First-principles data

| crystal | space group | functional | density of states at the Fermi level [per eV per atom] |
|---|---|---|---|
| La₅Ru₂Bi | I4/mcm, #140 | r²SCAN | 0.79 |
| Ti4Ni2Al5 | P2/m | r²SCAN | 0.51 |
| Ba₃Au₄Zn₂Al₂ | P3̄m1, #164 | r²SCAN | 0.58 |
| Ge2SbSe3 | P21/m | r2SCAN+rVV10 | 0.22 |
| La4ZnGa2 | R-3m | r²SCAN | 0.92 |
| Mg₃Zn₂Ga₃ | Cmcm, #63 | r²SCAN | 0.29 |
| Ti₅Mn₄Pt | P4/mmm, #123 | r²SCAN | 0.48 |
| Y₂ZnGa₂ | P4/mbm, #127 | r²SCAN | 0.42 |